Simulation summary

## YMg15 (No. 187)
r²SCAN results
shortest Mg–Mg distance: 3.13 Å
NN Y–Mg separation: 3.23 Å

## Yb2FeAl3 (No. 166)
r²SCAN results
Yb 5d partial density of states at the Fermi level per eV per Yb atom: 0.39
Yb 4f partial density of states at the Fermi level per eV per Yb atom: 0.97
Fe 3d partial density of states at the Fermi level per eV per Fe atom: 0.87
Al 3p partial density of states at the Fermi level per eV per Al atom: 0.26

## C18H13Cl2NO2 (No. 2)
r2SCAN+rVV10 results
m*_DOS (electrons): 6.3 m_e
electron effective density of states (Nc) at room temperature: 4e+20 per cm³
spacing of the two lowest CBs: 0.07 eV
mh*: 12 m_e
hole DOS effective mass: 8.3 m_e
VB effective density of states at room temperature: 6e+20 per cm³

## Na2DyBiS4 (P2/m)
r²SCAN results
valence-band hole effective mass at an angle of 6° to a: 0.30 m_e
mh* along b: 1.6 m_e
hole effective mass at 6° from the normal to the ab plane: 1.7 m_e

## Rb2Th(AsO4)2 (No. 14)
r²SCAN results
electron effective mass along [010]: 0.54 m_e
electron effective mass me* at 3° from c: 0.55 m_e
me* (3° from a*): 0.60 m_e

## Ag5Cr2F12 (No. 12)
r2SCAN+U results
band gap pressure coefficient: -12.0 meV/GPa
computed hydrostatic deformation potential of the gap (dE_g/dlnV): 0.65 eV
computed direct-gap volume deformation potential aV: 0.32 eV
volume dependence of the magnetic moment, ∂ln m/∂ln V: 0.08
bulk modulus under hydrostatic loading: 53.7 GPa

## Sc8FeSn2 (No. 71)
r²SCAN results
site-resolved magnetic moment (Fe): -1.27 Bohr magnetons
site-resolved magnetic moment (Sn): -0.08 Bohr magnetons

## Ni3IrTe8 (No. 12)
r2SCAN+rVV10 results
elastic stiffness constant C11: 51.4 GPa
elastic stiffness constant C12: 26.7 GPa
elastic stiffness constant C13: 28.6 GPa
elastic stiffness constant C22: 143 GPa
elastic stiffness constant C23: 47.7 GPa
elastic stiffness constant C33: 143 GPa

## CaAg8Al4 (No. 139)
r²SCAN results
density of states at the Fermi level: 0.26 per eV per atom

## Zr2AgZn (No. 123)
r²SCAN results
NN Zr–Zn separation: 2.88 Å
NN Zr–Ag separation: 3.03 Å

## SrPd2F6 (C2/m)
r2SCAN+rVV10 results
atomic volume: 15.6 Å³/atom

## BaPt2In9 (P6/mmm)
r²SCAN results
mean Ba Bader volume: 32.4 Å³
mean Pt Bader volume: 24.0 Å³
mean In Bader volume: 25.4 Å³